DFT results

At the r2SCAN (on a learned potential's structures, which DFT didn't relax again where its forces were small, with any size correction from that potential's own relaxations) level, orthorhombic bismuth metasilicate (Cmc21) (remark: here with no correction for the supercell's size) shows an interstitial Cu migration barrier along the lowest-energy path of 0.181 eV.